First-principles data

formula & symmetry & case & functional & theoretical band gap [eV] & experiment \\
\hline
Mg$_{3}$Hf$_{2}$ZrNi$_{6}$ & #71 & - & HISS & 0.0 & - \\
ZnHg3Te4 & R3m & - & B3LYP & 0.5 & - \\
SrCu$_{2}$Ga & #12 & - & WC & 0.0 & - \\
Rb$_3$KCs$_4$Te$_4$ & P$\bar{4}$3m & - & evGW@r²SCAN & 3.7 & - \\
zirconium digermanide (ZrGe$_{2}$) & #11 & - & HISS+SOC & 0.0 & ZrGe2 (oC12 (ZrSi2), Cmcm): band gap 0 eV (a metal, no gap) \\
Ti$_{8}$CN & #225 & - & PBEsol+DMFT & 0.0 & - \\
TaTi3Si4 & Pm & - & GGA-PBEsol & 0.0 & - \\
Hg$_{4}$MgZnSeTe$_{5}$ & #8 & - & r2SCAN meta-GGA & 0.2 & - \\
In$_{4}$Ga$_{3}$P$_{3}$As$_{4}$ & #160 & -3% strain applied along the [0001] axis & PBE0 & 1.4 & - \\
Mg$_{3}$Hg$_{3}$Zn$_{2}$O$_{8}$ & #99 & - & GGA-PBEsol & 0.0 & - \\
Sr$_{3}$Ca$_{3}$Ag$_{4}$Zn$_{2}$ & #12 & - & HSE06 hybrid DFT & 0.0 & - \\
Ta$_{3}$NbC$_{2}$N$_{2}$ & #25 & - & r2SCAN meta-GGA & 0.0 & - \\
4H-germanium & - & -1.6% strain applied along the [11-20] axis & r²SCAN0 & 1.4 & - \\
YScNb$_{2}$O$_{8}$ & #82 & - & r2SCAN meta-GGA & 4.0 & - \\
Sc$_{2}$ZrGa & #123 & - & HSEsol & 0.0 & - \\
HgGa4P4Se & R3m & - & DD-r²SCANH+SOC & 1.6 & - \\
Pb$_{7}$Si & #215 & - & HSEsol & 0.0 & - \\
zinc sulphide (ZnS) & #186 & - & HSE06 hybrid DFT & 3.4 & ZnS (phase not stated): band gap 3.7 eV (bulk) \\
Zn$_{4}$Sn$_{3}$GeN$_{8}$ & #1 & at a pressure of 10 GPa & HSE06 hybrid DFT & 2.0 & - \\
RbKZnO$_{2}$ & #107 & - & evGW0@r²SCAN & 4.5 & - \\
TiIr$_{2}$Ga & #139 & - & HSE12s & 0.0 & - \\
BaSrCu$_{4}$O$_{4}$ & #119 & - & PBEsol0 & 3.6 & - \\
TiSi3C4 & Amm2 & +1.5% uniaxial strain along [010] & PBEsol+DMFT & 1.4 & - \\
MoV2S6 & R-3 & +2.4% uniaxial strain along [11-20], other dimensions held & rVV10 & 0.0 & - \\
Nb3S5Te & Cm & - & HSE06+D3(BJ) & 0.0 & - \\
Sc$_{2}$Ni$_{3}$Rh$_{3}$B$_{4}$ & #65 & - & GGA-PBEsol & 0.0 & - \\
silicon dioxide (SiO$_{2}$) & #5 & -1.5% strain applied along the [100] axis & EV93 & 5.8 & unstrained SiO2 (quartz, P3121): band gap 9.0 eV (approximate) \\
ZrVS$_{3}$Se & #156 & with the lattice vectors of ZrSnS$_{3}$Se & rVV10 & 0.0 & - \\
LaYV$_{2}$O$_{8}$ & #119 & - & HSE03 & 4.2 & - \\
ScInAl$_{2}$N$_{4}$ & #166 & at a pressure of 7.5 GPa & DD-RSH-CAM & 3.1 & - \\
RbBrF$_{2}$ & #194 & biaxially strained by +1% in the (0001) plane & GGA-PBEsol & 2.8 & - \\
CsVS$_{2}$ & #15 & -1% strain applied along the [010] axis & PBEsol+DMFT & 0.0 & - \\